Relaxed structures from a DFT study of 4H-SiC (P63mc) with O on 1.56% of the C sites (7.6×10²⁰ cm⁻³); periodic array of neutral dopants, site beside 4 Si (quasi-cubic), at the undoped r2SCAN lattice

They can include metastable forms, forms that only their symmetry keeps from distorting, and reference structures, such as a clean host or a free molecule. Many lattices were held, and may come from another functional.

A doped cell (63 C, 1 O and 64 Si atoms), relaxed in r2SCAN on the undoped crystal's lattice:
128
Lattice="0 0 10.0772 12.3113 0 0 -6.1556 10.6619 0" pbc="T T T"
Si 6.156 0.002 0.003
Si 0 0.24 0.036
Si 6.156 5.334 0.007
Si -4.626 8.027 0.023
Si -1.541 8.001 0.003
Si 1.541 8.001 0.003
Si 4.626 8.027 0.023
C 4.612 2.649 1.885
C 7.7 2.649 1.885
C 1.579 2.714 1.854
C 10.732 2.714 1.854
C 0 5.339 1.881
C 3.078 5.323 1.887
C 6.156 5.304 1.896
C 9.233 5.323 1.887
C 4.595 7.931 1.908
C 7.717 7.931 1.908
C -1.542 7.993 1.894
C 1.542 7.993 1.894
C -3.153 10.644 1.897
C 3.153 10.644 1.897
C 0 10.656 1.89
Si 0 1.815 2.281
O 6.156 10.073 2.296
Si 3.062 1.774 2.515
Si 6.156 1.771 2.517
Si 9.249 1.774 2.515
Si 4.611 4.426 2.522
Si 7.7 4.426 2.522
Si -1.541 4.453 2.512
Si 1.541 4.453 2.512
Si -3.064 7.075 2.53
Si 0 7.11 2.521
Si 3.064 7.075 2.53
Si 6.156 7.069 2.539
Si -1.553 9.766 2.524
Si 1.553 9.766 2.524
Si -4.575 9.625 2.627
Si 4.575 9.625 2.627
C 0 1.729 4.29
C 3.078 1.765 4.406
C 6.156 1.771 4.411
C 9.233 1.765 4.406
C -1.535 4.436 4.403
C 1.535 4.436 4.403
C 4.615 4.434 4.417
C 7.696 4.434 4.417
C -3.074 7.094 4.428
C 0 7.104 4.415
C 3.074 7.094 4.428
C 6.156 7.099 4.436
C -1.536 9.767 4.415
C 1.536 9.767 4.415
C -4.587 9.74 4.472
C 4.587 9.74 4.472
Si -1.522 2.645 4.987
Si 1.522 2.645 4.987
Si 4.615 2.656 5.035
Si 7.696 2.656 5.035
Si 0 5.325 5.033
Si 3.073 5.319 5.041
Si 6.156 5.318 5.047
Si 9.238 5.319 5.041
Si -1.538 7.99 5.045
Si 1.538 7.99 5.045
Si 6.156 10.649 5.019
Si 0 10.658 5.039
Si 4.613 7.972 5.083
Si 7.698 7.972 5.083
Si -3.063 10.656 5.055
Si 3.063 10.656 5.055
C 0 0.016 6.914
C 3.087 0 6.93
C 6.156 0 6.931
C 9.224 0 6.93
C -1.533 2.669 6.888
C 1.533 2.669 6.888
C 4.618 2.661 6.924
C 7.693 2.661 6.924
C -3.081 5.336 6.926
C 0 5.335 6.921
C 3.081 5.336 6.926
C 6.156 5.329 6.934
C -1.54 7.999 6.932
C 1.54 7.999 6.932
C 4.625 8 6.966
C 7.686 8 6.966
Si 1.547 0.903 7.532
Si 10.765 0.903 7.532
Si 0 3.555 7.537
Si 3.078 3.558 7.538
Si 9.233 3.558 7.538
Si 4.617 0.889 7.566
Si 7.694 0.889 7.566
Si 6.156 3.552 7.559
Si -1.54 6.221 7.557
Si 1.54 6.221 7.557
Si 4.621 6.221 7.574
Si 7.69 6.221 7.574
Si -3.077 8.888 7.57
Si 0 8.886 7.563
Si 3.077 8.888 7.57
Si 6.156 8.924 7.608
C 1.58 0.941 9.406
C 10.731 0.941 9.406
C 0 3.564 9.437
C 3.096 3.582 9.429
C 9.215 3.582 9.429
C 4.615 0.889 9.464
C 7.696 0.889 9.464
C 6.156 3.557 9.454
C -1.542 6.227 9.452
C 1.542 6.227 9.452
C 4.629 6.243 9.465
C 7.682 6.243 9.465
C -3.08 8.894 9.463
C 0 8.888 9.458
C 3.08 8.894 9.463
C 6.156 8.997 9.542
Si 1.567 2.702 10.049
Si 10.745 2.702 10.049
Si 3.062 0.008 10.073
Si 9.249 0.008 10.073
Si 4.616 2.67 10.073
Si 7.695 2.67 10.073
Si -3.087 5.348 10.075
Si 0 5.339 10.07
Si 3.087 5.348 10.075

A doped cell (63 C, 1 O and 64 Si atoms), relaxed in r2SCAN on the undoped crystal's lattice:
128
Lattice="0 0 10.0772 12.3113 0 0 -6.1556 10.6619 0" pbc="T T T"
Si 6.163 0.001 0.005
Si 7.701 2.665 0.006
Si 3.082 5.337 0.005
Si 6.159 5.337 0.006
Si 1.539 7.997 0.009
Si 4.617 8.002 0.025
Si 3.083 10.66 0.025
O 0.442 0.255 1.645
C 3.101 0.004 1.877
C 10.785 2.637 1.88
C 1.554 2.684 1.877
C 4.628 2.672 1.883
C 7.701 2.666 1.893
C -0.004 5.326 1.885
C 3.071 5.324 1.89
C 6.159 5.336 1.893
C 9.232 5.33 1.887
C -1.545 7.995 1.885
C 1.526 7.989 1.894
C 4.586 7.959 1.9
C 7.676 8.021 1.88
C -0.01 10.66 1.89
C 3.031 10.654 1.9
Si 0.026 1.818 2.503
Si 3.094 1.786 2.505
Si 6.16 1.774 2.518
Si 9.231 1.756 2.52
Si -1.535 4.433 2.519
Si 1.542 4.448 2.515
Si 4.616 4.448 2.518
Si 7.692 4.441 2.522
Si -3.083 7.116 2.519
Si -0.008 7.103 2.519
Si 3.065 7.099 2.528
Si 6.136 7.117 2.52
Si -4.568 9.776 2.503
Si -1.533 9.773 2.515
Si 1.525 9.766 2.528
Si 4.486 9.698 2.623
C -0.001 1.75 4.379
C 3.081 1.779 4.401
C 6.155 1.775 4.414
C 9.23 1.764 4.417
C -1.543 4.434 4.412
C 1.533 4.437 4.409
C 4.614 4.443 4.414
C 7.692 4.441 4.416
C -3.087 7.109 4.412
C -0.008 7.103 4.415
C 3.065 7.094 4.423
C 6.142 7.111 4.417
C -4.64 9.786 4.379
C -1.547 9.771 4.409
C 1.52 9.769 4.423
C 4.561 9.741 4.496
Si 3.075 0.003 5.021
Si 1.54 2.661 5.021
Si 4.619 2.667 5.034
Si 7.694 2.662 5.038
Si 10.767 2.653 5.027
Si -0.003 5.327 5.036
Si 3.073 5.324 5.041
Si 6.152 5.332 5.038
Si 9.229 5.329 5.036
Si -1.544 7.996 5.036
Si 1.533 7.993 5.044
Si 7.681 7.998 5.027
Si 6.122 10.643 5.026
Si -0.009 10.661 5.041
Si 4.591 7.978 5.072
Si 3.049 10.649 5.072
C 0.006 0.004 6.924
C 3.084 0 6.905
C 6.157 0.001 6.929
C -1.532 2.659 6.923
C 1.542 2.671 6.905
C 4.621 2.668 6.922
C 7.696 2.665 6.928
C -3.077 5.332 6.925
C 0.001 5.331 6.925
C 3.08 5.332 6.929
C 6.156 5.333 6.928
C -4.619 8.005 6.923
C -1.538 7.997 6.925
C 1.539 7.997 6.934
C 9.228 0.006 6.958
C 4.619 7.989 6.958
Si 1.557 0.899 7.523
Si 0.005 3.554 7.549
Si -3.075 8.889 7.549
Si 4.622 0.891 7.551
Si 7.693 0.892 7.574
Si 10.778 0.886 7.564
Si 3.083 3.557 7.551
Si 6.16 3.557 7.558
Si 9.236 3.553 7.554
Si -1.538 6.22 7.556
Si 1.541 6.22 7.561
Si 4.619 6.216 7.574
Si 7.695 6.222 7.554
Si 0.001 8.886 7.561
Si 3.077 8.885 7.575
Si 6.156 8.891 7.564
C 1.582 0.913 9.401
C 4.633 0.895 9.444
C 0.008 3.555 9.446
C 3.091 3.565 9.444
C -3.073 8.892 9.446
C 7.704 0.891 9.464
C 10.8 0.884 9.482
C 6.165 3.559 9.454
C 9.24 3.553 9.451
C -1.536 6.221 9.45
C 1.543 6.221 9.454
C 4.623 6.226 9.464
C 7.697 6.226 9.451
C 0.003 8.887 9.454
C 3.081 8.887 9.468
C 6.165 8.911 9.482
Si 0.065 0.037 9.986
Si 3.101 0.011 10.062
Si -1.533 2.67 10.072
Si 1.56 2.68 10.062
Si 4.627 2.671 10.073
Si -3.074 5.333 10.075
Si 0.004 5.333 10.075
Si -4.61 7.999 10.072
Si -1.535 7.998 10.075

A doped cell (63 C, 1 O and 64 Si atoms), relaxed in r2SCAN on the undoped crystal's lattice:
128
Lattice="0 0 10.0772 12.3113 0 0 -6.1556 10.6619 0" pbc="T T T"
Si 3.082 0.004 -0.001
Si 9.229 0.004 -0.001
Si 1.544 2.667 -0.001
Si 4.615 2.665 0.003
Si 7.696 2.665 0.003
Si 10.767 2.667 -0.001
Si -3.076 5.332 0.002
Si 0 5.333 -0.001
Si 3.076 5.332 0.002
Si 6.156 5.333 0.003
Si -1.537 7.995 -0.001
Si 1.537 7.995 -0.001
Si 4.618 7.991 -0.001
Si 7.693 7.991 -0.001
Si 0 10.66 0.002
O 0 0 1.819
C 3.08 0.005 1.884
C 6.156 -0.001 1.89
C 9.231 0.005 1.884
C 1.544 2.665 1.884
C 4.618 2.666 1.89
C 7.693 2.666 1.89
C 10.767 2.665 1.884
C -3.077 5.331 1.89
C 0 5.331 1.886
C 3.077 5.331 1.89
C 6.156 5.329 1.89
C -1.539 7.996 1.886
C 1.539 7.996 1.886
C 4.62 7.992 1.884
C 7.691 7.992 1.884
Si 3.082 1.779 2.514
Si 6.156 1.777 2.521
Si 9.229 1.779 2.514
Si -1.535 4.444 2.522
Si 1.535 4.444 2.522
Si 4.616 4.443 2.521
Si 7.695 4.443 2.521
Si -3.075 7.111 2.522
Si 0 7.108 2.515
Si 3.075 7.111 2.522
Si 6.156 7.103 2.514
Si -1.54 9.769 2.522
Si 1.54 9.769 2.522
Si 0 1.899 2.556
Si -4.511 9.712 2.556
Si 4.511 9.712 2.556
C 0 1.775 4.412
C 3.077 1.777 4.41
C 6.156 1.777 4.415
C 9.234 1.777 4.41
C -1.54 4.442 4.414
C 1.54 4.442 4.414
C 4.617 4.442 4.415
C 7.695 4.442 4.415
C -3.079 7.107 4.414
C 0 7.108 4.412
C 3.079 7.107 4.414
C 6.156 7.109 4.41
C -4.618 9.774 4.412
C -1.539 9.774 4.414
C 1.539 9.774 4.414
C 4.618 9.774 4.412
Si 0 0 5.037
Si 3.085 0.003 5.042
Si 6.156 0.001 5.04
Si 9.226 0.003 5.042
Si 1.545 2.67 5.042
Si 4.618 2.666 5.038
Si 7.693 2.666 5.038
Si 10.767 2.67 5.042
Si 0 5.331 5.039
Si 3.079 5.33 5.04
Si 6.156 5.33 5.038
Si 9.232 5.33 5.04
Si -1.539 7.997 5.039
Si 1.539 7.997 5.039
Si 4.616 7.989 5.042
Si 7.696 7.989 5.042
C 0 0 6.925
C 3.077 0 6.929
C 6.156 0 6.927
C 9.234 0 6.929
C -1.539 2.665 6.929
C 1.539 2.665 6.929
C 4.617 2.665 6.927
C 7.695 2.665 6.927
C -3.078 5.331 6.927
C 0 5.331 6.927
C 3.078 5.331 6.927
C 6.156 5.331 6.927
C -4.617 7.997 6.929
C -1.539 7.996 6.927
C 1.539 7.996 6.927
C 4.617 7.997 6.929
Si 1.54 0.889 7.555
Si 4.618 0.89 7.559
Si 7.693 0.89 7.559
Si 10.771 0.889 7.555
Si 0 3.555 7.559
Si 3.08 3.555 7.559
Si 6.156 3.554 7.56
Si 9.232 3.555 7.559
Si -1.54 6.219 7.558
Si 1.54 6.219 7.558
Si 4.617 6.217 7.559
Si 7.694 6.217 7.559
Si -3.077 8.884 7.559
Si 0 8.886 7.558
Si 3.077 8.884 7.559
Si 6.156 8.883 7.555
C 1.535 0.887 9.459
C 4.617 0.889 9.453
C 7.694 0.889 9.453
C 10.776 0.887 9.459
C 0 3.552 9.455
C 3.078 3.555 9.453
C 6.156 3.554 9.455
C 9.233 3.555 9.453
C -1.54 6.219 9.452
C 1.54 6.219 9.452
C 4.616 6.219 9.453
C 7.695 6.219 9.453
C -3.08 8.886 9.455
C 0 8.886 9.452
C 3.08 8.886 9.455
C 6.156 8.889 9.459
Si 0 0 9.989

A doped cell (63 C, 1 O and 64 Si atoms), relaxed in r2SCAN on the undoped crystal's lattice:
128
Lattice="0 0 10.0772 12.3113 0 0 -6.1556 10.6619 0" pbc="T T T"
Si 6.141 0.001 0
Si -1.527 2.643 0.01
Si 1.531 2.657 0.019
Si 4.625 2.67 0.008
Si 7.7 2.666 0.001
Si -3.076 5.332 0.008
Si -0.003 5.324 0.003
Si 3.071 5.318 0
Si 6.159 5.336 0.001
Si -4.63 8.018 0.01
Si -1.547 7.997 0.003
Si -3.089 10.659 0.019
O 5.661 10.376 1.467
C 3.132 0.033 1.895
C 6.15 0.005 1.888
C -1.459 2.576 1.905
C 1.594 2.696 1.895
C 4.654 2.687 1.895
C 7.721 2.667 1.888
C -3.069 5.336 1.893
C 0.002 5.321 1.891
C 3.079 5.323 1.888
C 6.17 5.353 1.888
C 4.574 7.944 1.869
C -1.547 8.004 1.891
C 1.519 7.985 1.884
C -4.654 8.11 1.905
C 3.011 10.651 1.869
Si 4.478 9.693 2.438
Si 3.122 1.803 2.524
Si 6.178 1.782 2.522
Si 9.26 1.761 2.516
Si -1.517 4.405 2.52
Si 1.548 4.446 2.526
Si 7.705 4.449 2.517
Si 4.633 4.46 2.522
Si -3.099 7.146 2.52
Si -0.017 7.098 2.52
Si 3.051 7.081 2.514
Si 6.155 7.139 2.516
Si -1.532 9.779 2.526
Si 1.502 9.764 2.514
Si 0.185 1.706 2.618
Si -4.586 9.969 2.618
C 4.643 9.789 4.333
C 3.091 1.785 4.425
C 6.167 1.78 4.417
C 9.245 1.78 4.409
C -1.535 4.443 4.412
C 1.547 4.446 4.422
C 7.7 4.445 4.412
C 4.625 4.451 4.417
C -3.076 7.111 4.412
C -0.004 7.106 4.415
C 3.074 7.109 4.406
C 6.164 7.116 4.409
C -1.532 9.778 4.422
C 1.538 9.77 4.406
C 0.019 1.803 4.483
C -4.585 9.777 4.483
Si 0.018 0.01 5.037
Si 6.16 0.003 5.041
Si 9.238 0.002 5.005
Si -1.533 2.678 5.045
Si 4.629 2.673 5.043
Si 7.705 2.669 5.037
Si -3.073 5.333 5.035
Si 0.002 5.329 5.041
Si 3.082 5.334 5.041
Si 6.164 5.338 5.037
Si -4.603 7.995 5.045
Si -1.54 7.999 5.041
Si 1.534 7.994 5.034
Si 4.621 8 5.005
Si 3.097 0.011 5.069
Si 1.558 2.676 5.069
C 6.15 0.001 6.927
C -1.544 2.673 6.924
C 4.623 2.669 6.932
C 7.7 2.668 6.926
C -3.077 5.331 6.93
C -0.002 5.327 6.93
C 3.075 5.325 6.927
C 6.161 5.334 6.926
C -4.612 7.988 6.924
C -1.544 7.997 6.93
C 1.531 7.992 6.922
C 4.605 7.993 6.894
C 3.068 10.653 6.894
C 6.138 10.651 6.927
C 3.076 0.008 6.956
C 1.545 2.66 6.956
Si 7.688 0.889 7.545
Si 10.745 0.895 7.52
Si 4.614 6.213 7.545
Si 3.07 8.88 7.539
Si 6.148 8.858 7.52
Si 1.522 0.879 7.576
Si 4.616 0.895 7.571
Si -0.002 3.55 7.566
Si 3.083 3.55 7.571
Si 6.162 3.557 7.56
Si 9.237 3.556 7.567
Si -1.54 6.219 7.562
Si 1.536 6.215 7.558
Si 7.698 6.222 7.567
Si -3.082 8.885 7.566
Si -0.006 8.885 7.558
C 7.674 0.89 9.439
C 10.717 0.893 9.391
C 4.608 6.2 9.439
C 6.132 8.835 9.391
C 3.064 8.877 9.438
C 1.478 0.854 9.507
C 4.602 0.894 9.461
C -0.001 3.545 9.46
C 3.075 3.538 9.461
C 6.162 3.558 9.455
C 9.243 3.552 9.467
C -1.539 6.219 9.457
C 1.534 6.211 9.452
C 7.698 6.229 9.467
C -3.086 8.889 9.46
C -0.01 8.885 9.452
Si 6.039 10.595 9.926
Si 1.525 7.989 10.073
Si 4.595 7.967 10.053
Si 3.042 10.657 10.053
